DFT results

r2SCAN run on Os2CoGe in F-43m finished: net spin moment = 0.88 μB/atom
DD-r2SCANH+SOC run on Na2UO4 in Pbam, +4.5% shear strain between [010] and [100] finished: computed lowest direct band-gap energy E_dir = 4.860 eV